| crystal | space group | system | functional | remark | result |
|---|---|---|---|---|---|
| CdPb4S5 | Immm | - | DFT-PBEsol | - | me* 0.19 m₀ |
| Sc3ZrO | Cm | - | optPBE-vdW | - | cell volume per atom 19 A^3/atom |
| InPt2MgBa | I-4m2 | point defect Ni_{Pt}, 10% Ni | DFT-r2SCAN | - | average DOS within approximately ±0.4 eV of the Fermi level 0.475 states/eV per atom |
| Al4Au3PtLa2 | P-4m2 | - | TM | - | average DOS within approximately ±0.4 eV of the Fermi level 0.573 states/eV per atom |
| SnIn6Ag2 | Cm | - | mBEEF | - | average DOS within approximately ±0.4 eV of the Fermi level 0.397 states/eV per atom |
| RhCaP | P213 | - | SevenNet-0 (machine-learned potential) | - | E_form -1.1 eV/atom |
| Al3NiPtCoZr3 | P3 | point defect V_{Al}^0, 27-atom cell | DFT-PBEsol | doubtful: the average over energy may be far from the value at the Fermi level itself, and can even change the other way | average DOS within approximately ±0.4 eV of the Fermi level 0.574 states/eV per atom |
| Pt2NiCu9 | Cmmm | - | DFT-PBEsol | - | average DOS within approximately ±0.4 eV of the Fermi level 0.602 states/eV per atom |
| WSe2 | P-6m2 | Ta substituting for W (site 1 of 3), 1 in 12 | DFT-HSE06 | doubtful | total magnetic moment per cell 0.500 μB; largest on-site spin moment 0.130 μB |
| Bi2Sn4Cu5Au | P3m1 | point defect Ag_{Bi} (next to 6 Cu), 1 in 6 | DFT-r2SCAN | - | cell length a 4.230 Å; unit cell dimension c 15.48 Å; average distance from the dopant site to its 6 nearest neighbors 2.715 Å; volume change per atom -1.607 % |
| Ir4Cu3CaO12 | Im-3 | - | TM | doubtful: the average over energy may be far from the value at the Fermi level itself, and can even change the other way | average DOS within approximately ±0.4 eV of the Fermi level 0.679 states/eV per atom |
| CaH2O2 | P-3m1 | neutral Li interstitial, 70-atom cell, from the pure elements | SCAN | doubtful: it includes the strain energy of another functional's geometry | ΔEf 1.0 eV |
| MnSc2MgO6 | R-3 | (11-20) surface plane, 7.9 Å film | PBEsol+DMFT | - | largest paramagnetic-state d-shell local moment at long times 2.951 μB; largest instantaneous d-electron local moment 3.142 μB |
| ScTi2Fe3 | P4/mmm | V substituting for Ti, 1 in 8 | DFT-HSE06 | - | average DOS within approximately ±0.4 eV of the Fermi level 0.237 states/eV per atom |
| CuNi2TeS5 | Cm | - | DFT (LDA) | doubtful: it includes the strain energy of another functional's geometry | excess enthalpy over a mechanical mixture of C2/m Ni2CuTe6 and C2/m Ni2CuS6 43.80 meV atom⁻¹ |
| SnPd5Se2 | I4/mmm | freestanding sheet, 1 layer | r²SCAN+D3(BJ) | - | theoretical band gap 0.0 eV |
| YCaO4 | Cm | - | MACE-MPA-0 (machine-learned potential) | - | Voigt–Reuss–Hill shear modulus 36.99 GPa; Young's modulus (Voigt–Reuss–Hill average) 98.06 GPa; Poisson's ratio νH in the Hill approximation 0.326; longitudinal wave velocity of the polycrystalline aggregate 6.169 km s⁻¹; S-wave velocity of the polycrystalline material 3.137 km s⁻¹; elastic Debye temperature θD 432.1 K |
| Al3Rh | P42/mnm | point defect Ir_{Rh}, 1 in 8 | DFT-PBEsol | - | substitution energy 0.1 eV |
| HgAg2SiSe3Te | Cm | (010) surface plane, 4.2 Å film | vdW-DF2 | doubtful: it includes the strain energy of another functional's geometry | E_surf 0.3 J m-2 |
| ordered Sn0.5Si3.5C | Cm | - | DFT-PBEsol | - | average DOS within approximately ±0.4 eV of the Fermi level 0.089 states/eV per atom |
| B19 AuTi | - | (100) surface plane, 9.2 Å film | AM05 | - | theoretical band gap 0.0 eV |
| Al5Ag | P3m1 | point defect Au_{Ag} (site 2 of 2), 1 in 8 | DFT-r2SCAN | - | substitution energy -0.5 eV |
| MoNbSi | Pnma | (001) surface plane, 12.0 Å film | r²SCAN+rVV10 | - | vacuum work function 4.6 eV |
| D019 Co3Mo | - | point defect Al_{Mo}, 25% Al | PBEsol+SOC | - | average DOS within approximately ±0.4 eV of the Fermi level 1.195 states/eV per atom; total magnetic moment per cell 0.005 μB; largest on-site spin moment 0.004 μB |
| MoTa2Ge2Si4 | C2 | - | DFT-r2SCAN | - | E_form -0.3 eV/atom |
| RhNb5Ta4 | P4/mmm | (101) surface plane, 9.6 Å film | HISS | doubtful: it includes the strain energy of another functional's geometry | E_surf 2.8 J m-2 |
| YMg5 | - | (101)-oriented film, about 13 Å thick ({301} on the underlying tetragonal axes) | DFT (LDA) | - | vacuum work function 3.7 eV |
| Ra2TlTaO6 | Fm-3m | - | DFT-r2SCAN | - | me* 0.34 m₀ |
| NiRh5Ir4 | P4/mmm | (110) surface plane, 7.6 Å film | DFT-r2SCAN | - | average DOS within approximately ±0.2 eV of the Fermi level 1.460 states/eV per atom; spin polarization ratio near the Fermi energy -2.35 %; largest on-site spin moment 0.934 μB |
| Al3Cu4W | - | (110)-oriented film, about 8 Å thick, with Ir for the outermost Al | DFT-HSE06 | - | average DOS within approximately ±0.2 eV of the Fermi level 0.414 states/eV per atom |
| PdK2F3Br | Amm2 | (010) surface plane, 14.8 Å film | HISS+SOC | - | electron affinity 2.9 eV |
| ZrMgLi2Se4 | P2/m | point defect V_{Zr}^0, 32-atom cell, from the pure elements | DFT-PBEsol | - | ΔEf 7.3 eV |